According to ωB97M-V//r2SCAN+rVV10, bis(ethylcyclopentadienyl)ruthenium adsorbed on a full inhibitor layer of aniline (bound by aniline → C6H6N* + H*; 1.4 per nm²) on SiO$_{2}$ (amorphous, dried, strained exposed Si, 1.4 free OH/nm²) (1.45 nm² periodic slab model) (remark: not checked against measurements; one patch of a glass that a learned potential made; the slab has a lower form) has an E$_{ads}$ of the molecule (negative = bound) of -1.09 eV.
According to r2SCAN+rVV10, the reaction F* + Hf(NEtMe)4 → NEtMe* + HfF(NEtMe)3 (Hf(NEtMe)4 = tetrakis(ethylmethylamido)hafnium) on TiN(111), with a full layer of F in the places of the next N (0.93 nm² cell) has a N-Ti distance of the bond formed in the reaction, in the product geometry of 2.19 angstrom.
At the r2SCAN+rVV10 level, the reaction O-H* + MoCl5 → O-MoCl4* + HCl at a full inhibitor layer of (dimethylamino)trimethylsilane (bound by SiMe3(NMe2) + H* → SiC3H9* + C2H7N; 3.1 per nm²), less one molecule per cell, on hydroxylated monoclinic HfO2(-111), with 2.3 terminal OH and 2.3 bridging OH per nm² (1.31 nm² cell) (remark: not checked against measurements; the reference layer relaxed to a lower form) shows a ΔE$_{rxn}$ (separated reactants → separated products) of -0.27 eV.
According to transition-state theory on rev-vdW-DF2//r2SCAN+rVV10, the reaction MoCl5 → MoCl4* + Cl* at a full inhibitor layer of (3-aminopropyl)triethoxysilane (bound by APTES → SiC7H18NO2* + C2H5O*; 1.3 per nm²) on clean W(110) (10 Pa gas pressure, 1.48 nm² cell) (remark: not checked against measurements; from a constrained structure, not a true saddle; other bonds change too; the reference layer relaxed to a lower form; with estimated vibrations) has a log10 of the backward rate constant (s⁻¹) at 400 °C of 10.5.
At the transition-state theory on rev-vdW-DF2//r2SCAN+rVV10 level, the reaction HfCl4 → HfCl3* + Cl* at a full inhibitor layer of FC6H4NH2 (bound by FC6H4NH2 → C6H5NF* + ½ H2; 5.4 per nm²), less one molecule per cell, on clean Cu(111) (10 Pa gas pressure, 1.48 nm² cell) (remark: not checked against measurements; the inhibitors move aside, over an unknown barrier; the top may be a constrained point on the way into the layer; with estimated vibrations) shows a log k (base 10, k in s⁻¹) for the surface reaction from the adsorbed state at 250 °C of 1.5.
According to RPBE//r2SCAN+rVV10, the reaction SiC4H10* + SiC4H9* + H* → Si2C4H11* + C4H9* at a full inhibitor layer of butylsilane (bound by SiH3(nBu) → SiC4H10* + H2; 6.3 per nm²) on bare Ru(0001) (1.57 nm² cell) (remark: r2SCAN+rVV10 missed its lab check on layers' densities and losses; the products may lie far above their lowest places) has a reaction energy before product desorption of 2.32 eV.